DFT results

Within DFT (r2SCAN), cleavage on the (100) plane of Rh (space group Fm-3m) (cut between atomic planes 1.90 Å apart) is found to have a decohesion stress at 1.05 Å opening without atomic relaxation of 27.6 GPa, a decohesion stress at 1.4 Å opening without atomic relaxation of 19.7 GPa, a decohesion stress at 1.9 Å opening without atomic relaxation of 11.0 GPa, a decohesion stress at 2.6 Å opening without atomic relaxation of 4.16 GPa and a decohesion stress at 3.6 Å opening without atomic relaxation of 0.92 GPa.
A Ga atom (bonded to 4 O; 3.64 Å from the defect) at interstitial H (charge -1; as H on metal; nearest metals Zn at 1.7 Å, In at 1.9 Å, Ga at 3.1 Å, Ga at 3.4 Å and Zn at 3.4 Å) in amorphous InGaZnO4 of low density (5.53 g/cm³) was studied in DFT (r2SCAN) (remark: not checked against measurements; a learned potential made the glass; usually not the lowest form at this charge; without the cell's charged background, about 0.2 eV higher per unit of positive charge; with the core hole its sign may differ), where its Ga 1s binding energy shift without final-state effects, relative to the Ga average in the defect-free film equals 0.03 eV and its Ga 1s binding energy shift without final-state effects, relative to the same atom in the absence of the defect equals -0.02 eV.
Within PBE0-D3(BJ)//ωB97X-D3(BJ), the gas-phase dissociative ionization e⁻ + MgCp(SH) → MgCp⁺ + SH + 2 e⁻ (remark: not checked against measurements) is found to have a thermochemical threshold at 0 K of 10.16 eV.
a Si dangling bond with back-bonds to two Si and one Ge near the interface between the HfO$_{2}$/SiO$_{2}$ bilayer and Si$_{0.5}$Ge$_{0.5}$(001) pseudomorphic to Si (0.6 Å into the Si0.5Ge0.5 from interface 1, the upper (001) face of Si0.5Ge0.5 against SiO2) was studied in DFT (r2SCAN) (remark: one site in one model; one charge is only metastable; the same calculation in HSE06 failed its lab check on Si and SiC), where its (+1/0) charge transition level above the VBM of Si$_{0.5}$Ge$_{0.5}$ equals -0.36 eV.
the gas-phase dissociative ionization e⁻ + ZnEt2(OH2) → ZnEt2 + H2O⁺ + 2 e⁻ was studied in r2SCAN-D4//ωB97X-D3(BJ) (remark: not checked against measurements), where its thermochemical threshold at 0 K equals 12.60 eV.
The reaction Ru(dmbd)(CO)3 → Ru(dmbd)(CO)2* + CO* (Ru(dmbd)(CO)3 = tricarbonyl(2,3-dimethylbutadiene)ruthenium) on clean Pt(111) (1.07 nm² cell, gas at 10 Pa) was studied in transition-state theory on optB88-vdW//r2SCAN+rVV10 (remark: r2SCAN+rVV10 missed its lab check on sticking probabilities; its electronic state is in doubt; the adsorbed molecule has a nearly broken bond), where its log10 of net reaction events per site per second at 150 °C, disregarding competing reactions equals 4.2, its log10 of net reaction events per site per second at 250 °C, disregarding competing reactions equals 4.1, its log10 of net reaction events per site per second at 350 °C, disregarding competing reactions equals 4.1 and its log10 of net reaction events per site per second at 450 °C, disregarding competing reactions equals 4.1.
the aqueous cleavage of the Ge-Si bond of GeH(GeH3)2-SiH3 (a cluster model of SiGe) by F⁻ (3 further explicit waters, etchant at 1 mol/L, direct path with no adduct) was studied in ωB97M-V/SMD//B3LYP-D4 (remark: this method missed its lab check; the change with temperature is unreliable; ωB97M-V's barriers for Ge and SiGe are far above those from measured etch rates), where its largest free energy barrier at 80 °C measured from the reactants or any preceding minimum equals 184.3 kJ mol⁻¹ and its log₁₀(k$_{TST}$/s⁻¹) per bond (80 °C, [etchant] = 1 M) equals -14.4.
w-Al$_{0.67}$Sc$_{0.33}$N:(Hf,C) with Hf substituting 2.08% of cations and C substituting 2.08% of anions (stress-free, one quasi-random Al31Sc16HfCN47 cell, single domain) was studied in DFT-PBEsol (remark: the same calculation in r2SCAN+rVV10 missed its lab check), where its piezoelectric charge constant d33 equals 36.7 pm/V, its piezoelectric charge constant d31 equals -12.7 pm/V, its piezoelectric charge constant d15 equals -2.1 pm/V and its piezoelectric strain coefficient d33,f of a laterally clamped film, along c equals 17.22 pm/V.
(Ga, Nb)-codoped t-HfO$_{2}$ (P42/nmc) with dopants on 12.5% and 12.5% of cation sites, respectively (stress-free, one quasi-random Hf24Ga4Nb4O64 cell) was studied in r2SCAN+rVV10 (remark: this method missed its lab check; the tetragonal cell is distorted, and is tetragonal only on average; the cell is held, and may deform if free; linear only in small fields), where its orientationally averaged static dielectric constant, clamped cell equals 44.1, its smallest principal component of the clamped static dielectric tensor equals 18.3, its middle principal static relative permittivity at fixed strain equals 55.4 and its maximum principal value of the clamped static dielectric tensor (constant strain) equals 58.7.
Within scalar-relativistic LDA, an isolated pair of neutral Na and Mn atoms (lowest electronic state found, relative to the separate atoms) (remark: not checked against measurements) is found to have an interaction potential at an internuclear distance of 1 Å of 52.30 eV, an interaction potential at an internuclear distance of 1.1 Å of 33.75 eV, an interaction potential at an internuclear distance of 1.2 Å of 21.93 eV, an interaction potential at an internuclear distance of 1.3 Å of 14.40 eV, an interaction potential at an internuclear distance of 1.4 Å of 9.592 eV and an interaction potential at an internuclear distance of 1.5 Å of 6.442 eV.
Within ωB97X-D3(BJ), gaseous ReF⁺ (sextet, cation of: rhenium monofluoride) is found to have a Hirshfeld charge q(Re) of 1.11 e, a Hirshfeld charge q(F) of -0.11 e, a Hirshfeld spin density on Re of 4.79 and a Hirshfeld spin density on F of 0.21.
Within r2SCAN+rVV10, an isolated slab with 3 metal-atom layers built from bulk P21/c HfO$_{2}$ in the (101) orientation (bare) (remark: not checked against measurements; the film left that phase as it relaxed, and what it became depends on the search) is found to have an excess normal force per unit width per face along the 5.18 Å cell edge (positive in tension) of 1.44 N/m, an excess stress per surface transverse to the 5.18 Å cell edge (positive values tensile) of 0.75 N/m and an abs. excess shear stress (per face, along the 5.18 Å cell axis) of 0.01 N/m.
Within HSE06-D3(BJ)//r2SCAN+rVV10, the etch step (*O)2SiF2 + HCOOH(g) → (*O)SiF2(OCHO) + *OH (HCOOH breaking the Si-O back bond; once the site has reacted with 1 HF) on a-SiO$_{2}$ surface with OH coverage of 4.1 nm⁻² (at the Si that starts bonded to F at 1.57, F at 1.58, O at 1.60 and O at 1.61 Å, whose 1.61 Å bond breaks, 1.45 nm² cell) (remark: not checked against measurements; one patch of a glass that a learned potential made; one site of one small amorphous model; the surface is metastable, as it has a lower form) is found to have a ΔE$_{ads}$ prior to reaction (< 0 when bound) of -0.68 eV, an energy of reaction (infinitely separated reactants to product) of 0.16 eV and a reaction energy ΔE at the best site identified (product minus isolated reactants) of -0.25 eV.
Within r2SCAN+rVV10//rev-vdW-DF2, SiI2N(C(CH3)(NCH3))(CH3) adsorbed on Si-terminated MnP-type RhSi(011) (axes b < a < c) (remark: the same calculation in rev-vdW-DF2 missed its lab check; some starts fell apart, so it may be short-lived) is found to have a ΔE$_{form}$ against gas-phase CH$_{4}$, NH$_{3}$, SiH$_{4}$, HI and H$_{2}$ of 0.07 eV.
interstitial O in amorphous Ga-Zn-O with an Ga/Zn atomic ratio of 1/5 (at a site where it rests at charge 0 as a peroxide ion, with O bonded to Zn at 1.97 Å, Zn at 2.26 Å, Zn at 2.31 Å, Zn at 2.35 Å, and O bonded to Zn at 2.01 Å, Zn at 2.16 Å) was studied in HSE06 (relaxed in HSE06) (remark: a learned potential made the glass; not checked against measurements, and a related check on crystals missed; the RPA puts such levels lower in energy; one site in one model), where its E$_{CBM}$ - E(0/-2) equals 1.06 eV.
the gas-phase reaction Mo(MeCp)(CO)(NO) + Si(NH2)4 → MoH(NHSi(NH2)3)(MeCp)(CO)(NO) (second reactant: a molecular model of an amino group; surface modeled: silicon nitride) was studied in ωB97X-D3(BJ), where its entropy of reaction at 298 K and 1 bar equals -178.5 J/(mol K) and its ΣZPE(products) − ΣZPE(reactants) equals -3.9 kJ mol⁻¹.
Within PBE0-D3(BJ)//ωB97X-D3(BJ), the gas-phase EI fragmentation HOF + e⁻ → [OH]⁺ + F + 2e⁻ (remark: not checked against measurements) is found to have a thermochemical threshold at 0 K of 14.90 eV.
the gas-phase dissociation Sn(OH)(Me-amd)⁻ (rearranged) → Sn(OH)⁻ + Me-amd (Me-amd: N,N'-dimethylacetamidinato) was studied in ωB97M-V//ωB97X-D3(BJ) (remark: not checked against measurements), where its ΔE$_{diss}$(0 K) equals 2.90 eV.
Within r2SCAN+rVV10, Ge-doped layered hexagonal Al$_{0.75}$Sc$_{0.25}$N with charge-compensating cation vacancies (Ge on 6.25%, vacancies on 2.08% of cation sites), layers held flat (stress-free, one quasi-random Al32Sc12Ge3N48 cell) (remark: not checked against measurements) is found to have a ΔE vs. wurtzite (B4) of 137.2 meV per formula unit.
Hf-doped layered hexagonal Al$_{0.67}$Sc$_{0.33}$N with charge-compensating cation vacancies (Hf on 12.5%, vacancies on 4.17% of cation sites), layers held flat (stress-free, one quasi-random Al24Sc16Hf6N48 cell) was studied in r2SCAN+rVV10, where its ECN(N) equals 4.3 and its d$_{mean}$(N), bond length equals 2.034 Å.
the gas-phase dissociative ionization e⁻ + SO2Br → SO2 + Br⁺ + 2 e⁻ was studied in ωB97M-V//ωB97X-D3(BJ) (remark: not checked against measurements), where its thermochemical threshold at 0 K equals 11.61 eV.
the gas-phase reaction Zn(NHMe)2 → ZnH(NHMe) + HN=CH2 was studied in PBE0-D3(BJ) (remark: not checked against measurements), where its H$_{TS}$ − H$_{reactants}$ at 298 K, single step equals 175.6 kJ mol⁻¹ and its entropy change from reactants to transition state at 298 K and 1 bar, one step equals -13 J/(mol K).
YAl (space group Pm-3m) (r2SCAN structure) was studied in DFT (r2SCAN), where its Sharvin conductance per unit area through the (001) plane equals 0.322 ×10¹⁵ S/m², its Sharvin conductance per unit area through the (110) plane equals 0.330 ×10¹⁵ S/m² and its Sharvin conductance per unit area through the (111) plane equals 0.327 ×10¹⁵ S/m².
Within detailed balance with unit sticking on optB88-vdW//rev-vdW-DF2, H2O adsorbed on Mo(110) (remark: the same calculation in rev-vdW-DF2 missed its lab check on binding energies) is found to have a log10 k$_{des}$(200 °C) in s⁻¹ of 8.3, a log10 k$_{des}$(300 °C) in s⁻¹ of 9.4 and a log10 k$_{des}$(400 °C) in s⁻¹ of 10.1.